NaMn(CN)3 (R-3) by DFT (r2SCAN) → calculated density 2.24 g/cm^3, E_compound − E_competing phases 210 meV atom⁻¹, cohesive energy 5.31 eV atom⁻¹
MnGeF6 (R-3) by r2SCAN+U → calculated density 3.94 g/cm^3, E_compound − E_competing phases -121 meV atom⁻¹
CaEuH4 (P2_1/m) by DFT-PBE → calculated density 4.30 g/cm^3, E_compound − E_competing phases 4 meV atom⁻¹, cohesive energy 2.72 eV atom⁻¹
BaAl4Te7 (Pmn2_1) by r2SCAN+rVV10 → calculated density 4.73 g/cm^3, E_compound − E_competing phases 33 meV atom⁻¹, cohesive energy 3.70 eV atom⁻¹
NiCoF6 (P2_1/c) by r2SCAN+U → calculated density 4.29 g/cm^3, E_compound − E_competing phases 17 meV atom⁻¹
MnGaSi (P4/nmm) by DFT-PBE → calculated density 5.98 g/cm^3, E_compound − E_competing phases 128 meV atom⁻¹, cohesive energy 3.89 eV atom⁻¹, DOS at EF 0.57 per eV per atom
Ta2IrB2 (P4/mbm) by DFT-PBE → calculated density 15.83 g/cm^3, E_compound − E_competing phases 61 meV atom⁻¹, cohesive energy 7.93 eV atom⁻¹, DOS at EF 0.59 per eV per atom
HfIrGe (Pnma) by DFT (r2SCAN) → calculated density 14.94 g/cm^3, E_compound − E_competing phases -85 meV atom⁻¹, cohesive energy 6.68 eV atom⁻¹, DOS at EF 0.58 per eV per atom
half-Heusler YPdBi (F-43m) by DFT (r2SCAN) → calculated density 8.98 g/cm^3, E_compound − E_competing phases -144 meV atom⁻¹, cohesive energy 4.55 eV atom⁻¹
BiIn2Te2 (R-3m) by r2SCAN+rVV10 → calculated density 6.34 g/cm^3, E_compound − E_competing phases 24 meV atom⁻¹, cohesive energy 2.90 eV atom⁻¹
Li2YGa (Fm-3m) by DFT-PBE → calculated density 3.97 g/cm^3, E_compound − E_competing phases 47 meV atom⁻¹, cohesive energy 2.80 eV atom⁻¹, DOS at EF 0.21 per eV per atom
ordered ZnGa0.5Al0.5Te2 (Ama2) by DFT (r2SCAN) → calculated density 5.05 g/cm^3, E_compound − E_competing phases 142 meV atom⁻¹, cohesive energy 2.69 eV atom⁻¹